Simulation summary

According to r²SCAN molecular dynamics, the recoil ejection of HCl from the surface of rearranged form of amorphous Al2O3 with OH, then modified (added HCl: 7.2 per nm²) (kick along the outward normal to the group HCl as a whole, which has no covalent bonds to the surface and whose Cl is outermost, 1.11 nm² cell at 0 K, one trajectory after a recoil of 0.3336 eV) (remark: may be off, as the trajectory didn't conserve energy well; a learned potential made the glass) has a restoring force on the HCl group at t = 40.3 fs of 0.16 eV/Å, a restoring force on the HCl group at t = 83.8 fs of 0.13 eV/Å, a restoring force on the HCl group at t = 134.8 fs of 0.08 eV/Å, a restoring force on the HCl group at t = 191.8 fs of 0.04 eV/Å and a restoring force on the HCl group at t = 254.8 fs of 0.04 eV/Å.